Compound  Space group  Functional  Result
Ag₆ClGdO₈  Fm3̄m  r2SCAN meta-GGA  site moments (Gd) 6.89 μB
Li₂MnTe₄U  P2/m  r²SCAN+rVV10  site moments (Mn) 4.48 μB; site moments (U) 2.27 μB
Cr₂O₆Pt  Pnnm  r²SCAN+U  site moments (Pt) -0.09 μB; site moments (Cr) 1.96 μB
Ag₂CoS₆V₂  C2/m  r2SCAN meta-GGA  site moments (Co) 0.20 μB; site moments (V) 1.35 μB
Nb2F5  Im-3m  r2SCAN meta-GGA  site moments (Nb) 0.06 μB
C₆CuFeK₂N₆  C2/m  r2SCAN meta-GGA  site moments (Cu) 0.70 μB; site moments (Fe) 0.05 μB
Ac₂MnNiO₆  C2/m  r²SCAN+U  site moments (Ni) 1.64 μB; site moments (Mn) 2.75 μB
Cl₇CrCs₃  P2₁/c  r²SCAN+U+rVV10  site moments (Cr) 2.25 μB
CrMo₃Ta₄  P4/mmm  r2SCAN meta-GGA  site moments (Cr) 1.05 μB
L12 Co₃Nb  -  r2SCAN meta-GGA  site moments (Nb) -0.35 μB; site moments (Co) 0.85 μB
trimanganese silicide  I4/mmm  r2SCAN meta-GGA  site moments (Si) -0.08 μB
Fe₂Mo₃N  P4₁32  r2SCAN meta-GGA  site moments (Mo) -0.07 μB; site moments (Fe) 2.71 μB
C₁₁H₁₅CuN₃O₅  P1̄  r²SCAN+rVV10  site moments (Cu) 0.66 μB
F₆MoNaSn  P3̄1c  r²SCAN+U  site moments (Mo) 1.76 μB
Mn₆NiRh₅  Immm  r2SCAN meta-GGA  site moments (Ni) 0.98 μB
Bi6SnO12  R-3  r2SCAN meta-GGA  site moments (Bi) 0.03 μB
Mn₂Se₆V  C2/m  r²SCAN+rVV10  site moments (Mn) 3.24 μB; site moments (V) 1.50 μB
Cr₂Mn₃Ti  P4/mmm  r2SCAN meta-GGA  site moments (Ti) -1.10 μB; site moments (Cr) -2.88 μB
Sr2ScPuO6  P21/c  r2SCAN meta-GGA  site moments (Pu) 2.72 μB
La4GeBi2  I-42d  r²SCAN+rVV10  site moments (La) 0.16 μB; site moments (Ge) -0.04 μB
Ba2PaO4  Pbam  r2SCAN meta-GGA  site moments (Ba) 0.05 μB; site moments (Pa) 0.23 μB
Li₄Np₃S₈Y  R3̄m  r2SCAN meta-GGA  site moments (Y) 0.03 μB; site moments (Np) 3.61 μB
FeNiO₆Y₂  P2₁/c  r²SCAN+U  site moments (Ni) 1.47 μB; site moments (Fe) 3.72 μB
C₂Mn₄PZn  P6̄m2  r2SCAN meta-GGA  site moments (Zn) 0.08 μB; site moments (C) 0.07 μB; site moments (P) -0.07 μB
GaPtTi₆  Pm3̄  r2SCAN meta-GGA  site moments (Ti) 0.07 μB
Na₂Nb₂O₇Yb  Imm2  r2SCAN meta-GGA  site moments (Yb) 0.28 μB
AmBa₂K₃O₆  C2/m  r2SCAN meta-GGA  site moments (Am) 4.08 μB
C₂₀H₃₂Cl₂MnN₄O₁₂  P1̄  r²SCAN+rVV10  site moments (Mn) 4.25 μB
K₂Np₂Se₅  Cmce  r²SCAN+rVV10  site moments (Np) 3.11 μB
AlLa₅Zn₂  I4/mcm  r2SCAN meta-GGA  site moments (Zn) 0.05 μB
Cl₆InKPa  P3̄1c  r²SCAN+rVV10  site moments (Pa) 0.93 μB
K6AgSn2  R-3m  r2SCAN meta-GGA  site moments (Sn) 0.10 μB